1. rhombohedral BiSb₃Se₆ (space group R3m, no. 160): SevenNet-l3i5+D3(BJ) (machine-learned potential) E_form -0.31 eV per atom
2. cubic Cd₃Nb (space group Pm3̄m, no. 221): BLYP (remark: doubtful: it includes the strain energy of another functional's geometry) E_form 0.20 eV per atom
3. Bi2BrI2Cl3, sheet: PBE+D3(BJ) (remark: doubtful: it includes the strain energy of another functional's geometry) E_form -0.91 eV per atom
4. trigonal CdMgSe₂ (space group P3m1, no. 156): DFT (PBE) E_form -0.94 eV per atom
5. Pt6GeGaSi (space group P-6): DFT (r2SCAN) E_form -0.52 eV per atom
6. tetragonal AlGeNa (space group P4/nmm, no. 129): RPBE (remark: doubtful: it includes the strain energy of another functional's geometry) E_form -0.19 eV per atom
7. monoclinic Mo₃SeTe₇W (space group Pm, no. 6): SevenNet-l3i5 (machine-learned potential) (remark: doubtful: it includes the strain energy of another functional's geometry) E_form -0.23 eV per atom
8. KVSe2 (space group C2/c): SevenNet-l3i5 (machine-learned potential) E_form -0.93 eV per atom